DFT results

Formula & Space group & Theory & Result \\
\hline
Rb₂PaSb₂S₆ & C2/m, monoclinic & r²SCAN+rVV10 shifted to the HSE06 gap & refractive index n (λ → ∞) 2.45; high-frequency dielectric constant 6.03; index of refraction n for 589 nm light 2.68; Δn (long-wavelength limit) 0.314; birefringence at 589 nm 0.489; direct-transition absorption onset at α = 1 × 10⁴ cm⁻¹ 2.16 eV \\
TiRu₇O₁₆ & Immm, orthorhombic & r²SCAN & average QTAIM charge of Ti 2.35 e; average QTAIM charge of Ru 1.90 e; average QTAIM charge of O -0.98 e \\
Y₃CoRu₂ & P4/mmm, tetragonal & r²SCAN & density of electronic states at εF 0.47 per eV per atom \\
lanthanum tungsten nitride & P4mm, tetragonal & r²SCAN & 400–700 nm absorption cross section per volume of a sphere in water in the small-particle limit 4.1 μm²/μm³; 700–1350 nm absorption cross section per volume of a sphere in water in the small-particle limit 2.9 μm²/μm³ \\
Y₆SnTe₅ & C2/m, monoclinic & r²SCAN+rVV10 & E_f -1.50 eV/atom \\
LuScIn & P63/mmc & r²SCAN & Sc quadrupolar coupling constant CQ (absolute value) 10.2 MHz; highest Sc NQR frequency 2.19 MHz; main component Vzz of the EFG tensor at In 3.99 ×10²¹ V/m²; In-site field-gradient asymmetry parameter 0.00; In quadrupolar coupling constant CQ (absolute value) 74.5 MHz; highest In NQR frequency 12.4 MHz \\
Ti₆GeSb₂ & P-62m, hexagonal & r²SCAN & E_f -0.61 eV/atom \\
Ti5Co4Ga & P4/mmm & r²SCAN & E_f -0.42 eV/atom \\
VGaAl & I4/mmm, tetragonal & r²SCAN & reflectance trough wavelength 690 nm; reflectivity at the dip wavelength 47 % \\
Li₄MnV₃(PO₄)₄ & Pm, monoclinic & r²SCAN+U & energy separation between the spin-up and spin-down valence band maxima 0.01 eV; conduction band edge splitting ΔEc between spin channels 0.03 eV \\
YHf₂Pt₂ & I4/mmm, tetragonal & r²SCAN & average QTAIM charge of Y 1.69 e; average QTAIM charge of Hf 1.51 e; average QTAIM charge of Pt -2.36 e \\
BaMnSn₂F₈ & P-1, triclinic & r²SCAN+U+rVV10 & average Bader volume of Ba 23.3 Å3; average Bader volume of Mn 10.3 Å3; average Bader volume of Sn 20.5 Å3; average Bader volume of F 13.9 Å3 \\
Sc₄NiCu₂Ag & R-3m, rhombohedral & r²SCAN & 4d orbital population per Ag atom (occupied states) 9.7; mean energy of the filled silver 4d states measured from the Fermi level -5.59 eV \\
AgGaSn & Cm, monoclinic & r²SCAN & compression modulus 68 GPa \\
MgPtCl6 & C2/m & r²SCAN+rVV10 shifted to the HSE06 gap & calculated absorption onset energy minus bandgap 0.56 eV; direct-transition absorption onset at α = 10 × 10⁴ cm⁻¹ 3.29 eV; α_direct at λ = 589 nm 0.00 per μm; maximum theoretical PV efficiency for a 0.5-micrometer-thick absorber (direct absorption only) 4.1 % \\
Ca3Pd3In & Cmcm & r²SCAN & 4d orbital population per Pd atom (occupied states) 9.6; mean energy of the filled palladium 4d states measured from the Fermi level -3.04 eV; 5s orbital population per In atom (occupied states) 1.5; mean energy of the filled indium 5s states measured from the Fermi level -5.74 eV; 5p orbital population per In atom (occupied states) 2.6; mean energy of the filled indium 5p states measured from the Fermi level -2.46 eV \\